Calculations on triclinic V₄Mn₃Cs₃O₁₆ (P-1) with r2SCAN+U (remark: the magnetic order is undecided) yield a maximum local magnetic moment of 3.36 Bohr magnetons, a saturation magnetization of 0.32 T and a lowest energy among non-FM spin configurations, referenced to FM of 0.0 meV per magnetic atom. Calculations on trigonal Ni₃Na₅F₁₈ (P312) with r2SCAN+U yield a maximum local magnetic moment of 0.11 Bohr magnetons, a saturation magnetization of 0.04 T, a magnitude of the spin polarization at the Fermi level of 100 % and a lowest energy among non-FM spin configurations, referenced to FM of 45 meV per magnetic atom.